Within DFT-HSE06, monoclinic Ir3BiBa2O12 (space group No. 12) is found to have a magnitude of the largest Ir magnetic moment within atomic spheres of 0.86 μ_B and a magnitude of the largest O magnetic moment within atomic spheres of 0.24 μ_B.
Within r2SCAN+U, monoclinic VCa4F10 (space group No. 12) is found to have a calculated electronic band gap of 2.57 eV.
Within DFT-r2SCAN, monoclinic CuFeLa3 (space group No. 12) is found to have a formation energy per atom of 0.04 eV/atom.
Within DFT-r2SCAN, Ti6FeRu5 (space group Immm) is found to have a reflectance at 450 nm of 62 %, a reflectance at 550 nm of 60 %, a reflectance at 633 nm of 58 % and a reflectance at 650 nm of 58 %.